Q: What does PBEsol+SOC give for rubidium ruthenium oxide (Rb4RuO4) (C2/m) (+3.38% [100]/[010] shear strain)?
A: The calculated energy gap is 0.26 eV.